DFT results

DFT (r2SCAN) gives trigonal Ga2PTe in P-3m1 a volume of 26 Å³/atom. r²SCAN+rVV10 gives K2HgSnTe4 in I-42m a volume of 34 Å³/atom.